Calculated properties

We ran PBE+rVV10L on a two-dimensional crystal of MgP$_2$TiS$_6$ in C2 (layer count 1) (remark: not the ground state; doubtful) and found that its work function is 4.4 eV.
We ran optB88-vdW on B$_6$P(0001) in R$\bar{3}$m (7.9 Å slab) and found that its calculated band gap is 1.2 eV. In experiments on bulk B6P (boron carbide type, R-3m), the band gap is 3.3 eV (300 K, indirect, E perpendicular to c, optical absorption).
We ran LDA on a two-dimensional crystal of Zr$_2$TiS$_3$Se$_3$ in R3 (layer count 1) (remark: doubtful) and found that its electron affinity is 5.6 eV.
We ran PBE+D3(BJ) on a neutral Sb monovacancy (VSb) in SbOBr in P4/nmm (24-atom host supercell) and found that its calculated widest gap near the Fermi level is 1.656 eV and its calculated gap between filled and empty levels is 0.000 eV.
We ran PET-OMAD-S (machine-learned potential) on BaAgO$_2$(001) in Cmcm (6.6 Å slab) and found that its surface energy is 0.7 J/m².
We ran PBEsol on C substituting for B in WB4 in Immm (under +1.5% of biaxial strain in the (001) plane, 1 in 32) and found that its density of states within about 0.4 eV of the Fermi level is 0.116 states/eV per atom.
When LuLaB$_8$ in Pmc2$_1$ is calculated with PBE, the calculated band gap is 0.0 eV.
We ran RPBE on reidite-type HfSiO$_4$(001) (5.3 Å slab) and found that its electron affinity is 2.7 eV.
When WTeO$_6$ in R$\bar{3}$ (with +1% equibiaxial strain parallel to (0001) in the ordered crystal's frame) is calculated with PBE, the lattice constant a is 5.223 Å and the lattice constant c is 13.19 Å.
When InGaAlAs$_3$ in Imm2 is calculated with r2SCAN, the calculated band gap is 0.7 eV.
We ran HSE06@PBE on a two-dimensional crystal of Sn$_2$GeSSe$_5$ in Cm (3-layer) (remark: doubtful) and found that its ionization energy is 6.4 eV.
When In$_2$TeSe in P6$_3$mc is calculated with r2SCAN+D3(BJ), the volume is 33 Å³ per atom.
When neutral antisite Mg on the Al sublattice (MgAl) in T2-MgAl$_2$C$_2$ (30 atoms per supercell, pure elements as reference) is calculated with PBEsol, the formation energy is 2.1 eV.
When Sn substituting for Al in CsAlO2 in Fd-3m (1 in 8) is calculated with MS2, the net spin moment of the cell is 1 μB and the largest spin moment on one atom is 0.239 μB.
We ran HSE06@PBE on a two-dimensional crystal of SnBiSbTe$_4$ in C2/m (2-layer) and found that its ionization energy is 4.9 eV.
We ran PBE+D3(BJ) on Bi$_3$Se$_4$ in R$\bar{3}$m and found that its density of states within about 0.2 eV of the Fermi level is 0.389 states/eV per atom.
When a Pb dopant on an Ag site (PbAg) (site 1 of 2) in Ag$_3$Sb in Pmmn (with 8.33% lead) is calculated with PBEsol, the lattice constant a is 4.725 Å, the lattice constant b is 6.242 Å, the lattice constant c is 5.366 Å, the mean distance from the doped site to its 12 nearest neighbours is 3.155 Å and the change in volume per atom is 6.196 %.
We ran PBEsol on Nb substituting for Ti in γ-TiAl in P4/mmm (1 in 16) and found that its density of states within about 0.4 eV of the Fermi level is 0.846 states/eV per atom.
When PtCu$_6$(100) in C2/m (8.6 Å slab) is calculated with PBE, the mean distance to the nearest neighbour is 2.526 Å, the distance between the film's outermost nuclei is 7.794 Å and the shortest distance between two atoms is 2.489 Å.
We ran SevenNet-0 (machine-learned potential) on B20 NiSi(001) in P2$_1$3 (4.5 Å slab) and found that its surface energy is 0.7 J/m².
When a Cd dopant on a Pd site (CdPd) in PdNiZn$_2$ in Pmmm (on 1 of 8 sublattice sites) is calculated with r2SCAN, the density of states within about 0.4 eV of the Fermi level is 0.320 states/eV per atom.
When a neutral P monovacancy (VP) (3-fold site) in Au$_2$P$_3$ in C2/m (30-atom simulation cell, Au-rich chemical potentials) is calculated with PBE+D3(BJ) (remark: doubtful: it includes the strain energy of another functional's geometry), the formation energy is 1.8 eV.
When a Cl dopant on a S site (ClS) in a sheet of TaS$_2$ (on 1 of 24 sublattice sites) is calculated with PET-OMAD-S (machine-learned potential), the substitution energy is -0.4 eV.
We ran revPBE on a (10$\bar{1}$0)-cut slab of TaN (thickness ~8 Å, Nb replacing the outermost Ta atoms) and found that its density of states within about 0.2 eV of the Fermi level is 0.407 states/eV per atom.